Simulation summary

Task: estimate the DFT (PBEsol) result for the band of the O-H stretch of weakly hydrogen-bonded OH bonded to Si (2 modes per cell) at the reacting site before the step O-H* + SiMe3Cl → O-SiMe2Cl* + CH4 on α-cristobalite SiO2(101) with 4.9 single silanols per nm² (1.6 nm² cell) (remark: such values missed their lab check in r2SCAN+rVV10).
Answer: harmonic wavenumber (intensity-weighted mean) 3491 cm-1

Q: What does transition-state theory on rev-vdW-DF2//r²SCAN+rVV10 give for the reaction aniline → NHPh* + H* (by N-H scission) on bare amorphous HfO2 (1.19 nm² cell, gas at 10 Pa) (remark: this method missed its lab check on sticking probabilities; one patch of a glass that a learned potential made; the product can fall back, so it assumes a further step that takes 1 s)?
A: The log10 of the net rate per site in s⁻¹, ignoring competing reactions (150 °C) is -0.5, the log10 of the net rate per site in s⁻¹, ignoring competing reactions (250 °C) is -0.3, the log10 of the net rate per site in s⁻¹, ignoring competing reactions (350 °C) is -0.4 and the log10 of the net rate per site in s⁻¹, ignoring competing reactions (450 °C) is -1.8.

Q: What does PBE0-D4//rev-vdW-DF2 give for gaseous W2F8S2 in the saturated vapor over solid WSF4 (chain structure, space group Pca21, 8 formula units per primitive cell) (remark: the same calculation in rev-vdW-DF2 missed its lab check on differences between like compounds; melting and decomposition are ignored)?
A: The mole fraction (at the temperature where the vapor pressure is 1 Torr) is 2e-05.

Task: estimate the r2SCAN meta-GGA result for vacancy-assisted diffusion of substitutional tellurium on silicon sites in diamond cubic silicon (path: the lowest for long-range travel, charge 0) (remark: a change of spin could lower the barrier; this method missed its lab check).
Answer: migration barrier at a hydrostatic volume change of -1.5% 2.021 eV, migration barrier at a hydrostatic volume change of +1.5% 2.188 eV, migration barrier at -2% biaxial strain in the (001) plane in the most favourable orientation 1.890 eV, migration barrier at +2% biaxial strain in the (001) plane in the most favourable orientation 2.248 eV, migration barrier at -1% strain under uniaxial stress along [110] in the most favourable orientation 2.033 eV and migration barrier at +1% strain under uniaxial stress along [110] in the most favourable orientation 2.100 eV

Task: estimate the LAK on r²SCAN geometries result for an O atom (bonded to 2 In and 2 Ga; 3.30 Å from the defect) at interstitial H (charge -1; as a hydroxyl; nearest metals In at 2.4 Å, In at 2.6 Å, In at 2.6 Å, Ga at 2.7 Å and In at 3.0 Å) in amorphous In-Ga-Zn oxide (In:Ga:Zn = 5:1:3) (remark: such values missed their lab check; a learned potential made the glass; the structure isn't a minimum in HSE06; it may ionize in a larger cell; metals trap two of the electrons, and in HSE06 such forms are almost never as stable as charge +1).
Answer: quadrupole coupling C_Q of ¹⁷O -2.14 MHz

Task: estimate the r²SCAN+rVV10 result for the band of the Al-N stretch of NH2 bonded to Al and Hf (mixed with the motion of the slab's own bonds; one mode per cell) at the reacting site after the step N-H* + Hf(NMe2)4 → N-Hf(NMe2)3* + HNMe2 on AlN(10-10), with one NH2 on each top Al and one H on each top N (0.9 nm² cell) (remark: noisy force constants; the product may have lower forms).
Answer: harmonic wavenumber 690 cm-1

Task: estimate the scalar-relativistic r²SCAN result for the isolated neutral Ar–Cr diatomic system (lowest electronic state found).
Answer: highest occupied orbital energy (3 Å apart) -3.69 eV

Task: estimate the r²SCAN + a Boltzmann size-effect model result for Ni2ScAl [Fm-3m] ((111) top surface, current along [10-1], single crystal with fully diffuse surfaces) (remark: not checked against measurements; its bulk resistivity comes from a calculation that missed its lab check).
Answer: square-wire resistivity at 295 K (5 nm wide) 36.0 μΩ cm, square-wire resistivity at 295 K (10 nm wide) 24.3 μΩ cm and square-wire resistivity at 295 K (20 nm wide) 18.7 μΩ cm

Task: estimate the transition-state theory on optB88-vdW//r²SCAN+rVV10 result for the reaction MoO2Cl2 → MoO2Cl* + Cl* at a full inhibitor layer of butyl(dimethylamino)dimethylsilane (bound by SiMe2(nBu)(NMe2) → SiC8H20N* + ½ H2; 2.0 per nm²), less one molecule per cell, on bare Mo(110) slab (1.54 nm² cell, gas at 10 Pa) (remark: not checked against measurements; an upper limit; with estimated vibrations).
Answer: log10 of the net rate per site in s⁻¹, ignoring competing reactions (250 °C) 4.2, log10 of the net rate per site in s⁻¹, ignoring competing reactions (400 °C) 4.2 and log10 of the net rate per site in s⁻¹, ignoring competing reactions (550 °C) 4.1

Q: What does B2GP-PLYP-D3(BJ)//ωB97X-D3(BJ) give for the gas-phase dissociative electron attachment e⁻ + Sb(NMe2) → Sb + NMe2⁻ (remark: not checked against measurements; a ground state's spin is unsure)?
A: The thermochemical threshold energy at 0 K is 1.44 eV.

Task: estimate the r²SCAN on r²SCAN+rVV10 geometries result for a surface Zr atom (bonded to 6 O; 1.2 Å below the surface's top heavy atom; one of 4 alike) of hydroxyl-covered monoclinic ZrO2(001) with a bridging OH density of 7.5 × 10¹⁴ cm⁻².
Answer: Bader charge of Zr (ground state) 2.62 e and Bader charge of Zr (with the core hole, counting its charge) 2.68 e

Task: estimate the r²SCAN-D4//ωB97X-D3(BJ) result for the product complex of the gas-phase ligand exchange WOCl4 + Zn(C2H5)2 → WO(C2H5)Cl3 + Zn(C2H5)Cl (singlet) (remark: not checked against measurements).
Answer: enthalpy at 298 K relative to the separated reactants -118.4 kJ/mol

Q: What does PBE0-D3(BJ)//ωB97X-D3(BJ) give for the gas-phase dissociative ionization e⁻ + Mo(PhEt)(CO)3 → Mo(CO)3 + PhEt⁺ + 2 e⁻ (PhEt: ethylbenzene) (remark: not checked against measurements)?
A: The thermochemical threshold energy at 0 K is 11.19 eV.

Task: estimate the r²SCAN-D4//ωB97X-D3(BJ) result for the gas-phase ion-pair formation e⁻ + W(NH2)2 → W(NH2)⁺ + NH2⁻ + e⁻ (remark: not checked against measurements; a ground state's spin is unsure).
Answer: thermochemical threshold energy at 0 K 10.15 eV

Q: What does PBE0-D3(BJ) on r²SCAN+rVV10 geometries give for the reaction Si-CH3 + H2S → Si-SH + CH4 of one molecule with one Si-CH3 bond in organosilicate glass (SiCOH) with CH3/Si = 2/3 (Si27C18O45H54 model) (at one 1.84 Å bond picked for a low transition state, with the attacked Si bonded to 3 O and 1 C, and the leaving C to 3 H and 1 Si at angles of 109°, 112° and 112° to the bond) (remark: not checked against measurements; the glass is a bond-switching model)?
A: The energy of the molecule beside the bond before it reacts (relative to the free gas and the empty glass) is -0.27 eV.

Task: estimate the PBEsol + defect scattering theory result for CuAl [C2/m] (cell with β = 125°) (remark: not checked against measurements; this defect holds the excess only above a site fraction of about 3e-03 at 400 °C).
Answer: residual resistivity per at.% of excess Al (dilute limit, with Al on Cu's site as the compensating defect, at the 2a Cu site) 2.91 μΩ cm

Q: What does DFT-LDA give for zinc blende Al0.67Sc0.33N with Gd on 2.08% of the cation sites (stress-free, one quasi-random Al31Sc16GdN48 cell) (remark: not checked against measurements)?
A: The lattice constant a is 4.514 Å.

Q: What does r2SCAN meta-GGA give for an O atom (bonded to 2 Ga and 1 Zn; 2.69 Å from the defect) at an O vacancy holding one H (charge -1; as H on metal; the missing O was bonded to 1 In and 3 Ga; nearest metals Ga at 1.8 Å, Ga at 2.2 Å, In at 2.2 Å, Ga at 2.4 Å and Ga at 3.0 Å) in a-InGaZnO (In:Ga:Zn = 1:3:2) (remark: not checked against measurements; a learned potential made the glass; metals trap two of the electrons, and in HSE06 such forms are almost never as stable as charge +1; includes a lasting rearrangement of the glass; without the cell's charged background, about 0.2 eV higher per unit of positive charge; with the core hole its sign may differ)?
A: The initial-state O 1s binding-energy shift (relative to its element's mean in the defect-free film) is 0.35 eV and the initial-state O 1s binding-energy shift (relative to the same atom without the defect) is -0.29 eV.

Task: estimate the rev-vdW-DF2 on r²SCAN+rVV10 geometries result for the reaction Si-N + NH3 → Si-NH2 + H-N of one molecule with one Si-N bond in hydrogenated amorphous silicon carbonitride (SiCN:H) with 21% H (modelled as Si46N32C26H28) (at one 1.84 Å bond picked for a low transition state, with the attacked Si bonded to 1 N and 3 C, and the leaving N to 3 Si at angles of 84° and 132° to the bond) (remark: the same calculation in r2SCAN+rVV10 missed its lab check on reaction energies; the glass is a bond-switching model; this glass's gap and easiest reactions may be those of defects).
Answer: reaction energy (from the free gas and the empty glass, negative if favourable) -0.74 eV

Q: What does scalar-relativistic Hartree-Fock give for an isolated pair of neutral Ar and Ru atoms (lowest electronic state found, classical scattering by the repulsive part of the potential, by centre-of-mass energy) (remark: not checked against measurements)?
A: The momentum-transfer cross section (at 100 eV) is 4.00 Å², the momentum-transfer cross section (at 300 eV) is 2.42 Å², the momentum-transfer cross section (at 1000 eV) is 1.28 Å² and the momentum-transfer cross section (at 3000 eV) is 0.621 Å².

Task: estimate the r²SCAN-D4/SMD//B3LYP-D4 result for the aqueous reaction CH3C(O)OOH + GeHF(SiH3)2 → CH3COOH + GeF(OH)(SiH3)2 (undissociated molecules at 1 mol/L in pure water, no explicit solvent) (remark: checked against only a few measurements).
Answer: Gibbs energy of reaction at 25 °C -363.9 kJ/mol

Task: estimate the HSE06 hybrid DFT result for Ti on Ga's site in zinc-blende GaSb [F-43m] (remark: this method missed its lab check).
Answer: highest stable charge 0.00 e and lowest stable charge -1 e

Q: What does r²SCAN+rVV10 give for a slab model of the orthorhombic Pca21 Hf0.5Zr0.5O2 (101) surface (free-standing, 8 cation layers) (polar axis c, Hf and Zr in alternate planes, 1×2 cell, with 3 × (F⁻ added on the positive face and O replaced by F on the negative face) per 74 Å² cell) (remark: not checked against measurements)?
A: The mean cation Bader charge in cation layer 7 (counted from the polarization's positive face) is 2.67 e and the mean cation Bader charge in cation layer 8 (counted from the polarization's positive face) is 2.62 e.

Task: estimate the HSE06 on r²SCAN+rVV10 geometries result for Y in place of Zr paired with a vacancy of O at the 180° domain wall on (100) in polar orthorhombic (Pca21) ZrO2 (with the tetragonal pattern reversed and the polar layers in register, charge +1, defect at (0, 0, 0) and (0.25, -0.25, -0.25) of the non-polar parent's cell, 3-fold O site, one defect per 51 Å² of wall, wall moving with oxygen crossing the cation plane) (remark: not checked against measurements; the wall slides freely from some places; a well on the path isn't counted; uncorrected for its images' field, which can attract the wall).
Answer: highest overall climb for the wall to pass the defect (easier direction) 1.102 eV and highest overall climb for the wall to pass the defect (harder direction) 1.260 eV

Task: estimate the RPBE result for hcp-Ru STGB (11-22)[1-100] with W solute (one solute atom per 0.95 nm²) (remark: only its sign in r2SCAN was checked against measurements).
Answer: Rice-Wang change in the work of separation per solute atom (negative if embrittling) (solute at its most stable site on either fracture surface) -0.14 eV

Q: What does HSE06 on r²SCAN geometries give for a Ga atom (bonded to 4 O at 1.83 to 1.86 Å) in a-InGaZnO (In:Ga:Zn = 2:1:2) (defect-free, quenched sample 2) (remark: such values missed their lab check; a learned potential made the glass; the sign means little, as η is near 1)?
A: The quadrupole coupling C_Q of ⁷¹Ga is 10.3 MHz.

Q: What does rev-vdW-DF2 give for surface decomposition of CH3Br* to CH3* + Br* on the Al termination of Al3Ti(110) (remark: not checked against measurements)?
A: The reaction energy (each species adsorbed separately) is -1.40 eV.

Task: estimate the ωB97X-D3(BJ) result for the gas-phase reaction MoOCl4 + cyclo[OSiH2OSiH2] → MoO(OSiH2OSiH2Cl)Cl3 (second reactant: a molecular model of a siloxane ring of two Si; surface modeled: silica) (remark: the new group bends back onto the metal, which a surface may not allow).
Answer: reaction entropy at 298 K and 1 bar -149.8 J/(mol K) and zero-point contribution to the reaction enthalpy 4.7 kJ/mol

Q: What does r²SCAN + SOC + Boltzmann transport with a constant mean free path give for Hf2Ni [#140] (r2SCAN structure) (remark: the same calculation in r2SCAN missed its lab check; a component's sign depends on the scattering that is assumed)?
A: The ordinary weak-field Hall coefficient at 295 K (negative if electron-like) (field along a) is -3.01 ×10⁻¹⁰ m³/C, the ordinary weak-field Hall coefficient at 295 K (negative if electron-like) (field along c) is 16.1 ×10⁻¹⁰ m³/C and the ordinary weak-field Hall coefficient at 295 K (negative if electron-like) (averaged over directions) is 3.37 ×10⁻¹⁰ m³/C.

Q: What does DFT (PBEsol) give for 2-atom nickel cluster on the (111) surface of rhodium (lowest form found, unreacted with the surface) (remark: the same calculation in r2SCAN+rVV10 missed its lab check)?
A: The binding energy per atom against isolated adatoms (positive if bound) is 0.18 eV, the energy to detach one atom as an isolated adatom is 0.35 eV, the energy per atom relative to the bulk metal is 0.99 eV and the binding energy per atom against free atoms (positive if bound) is 4.47 eV.

Task: estimate the ωB97M-V//ωB97X-D3(BJ) result for the gas-phase reaction e + WOI → WI + O⁺ + 2e (remark: not checked against measurements).
Answer: thermochemical threshold energy at 0 K 21.17 eV

Q: What does a collision-limit estimate on ωB97M-V//PBE0-D3(BJ) give for the gas-phase reaction Ti(NHMe)4 → Ti(NHMe)3 + NHMe (remark: not checked against measurements; unsure, as CCSD(T) disagrees)?
A: The log10 of an upper bound on the high-pressure rate constant in s⁻¹ (200 °C) is -17.1, the log10 of an upper bound on the high-pressure rate constant in s⁻¹ (300 °C) is -10.8 and the log10 of an upper bound on the high-pressure rate constant in s⁻¹ (400 °C) is -6.5.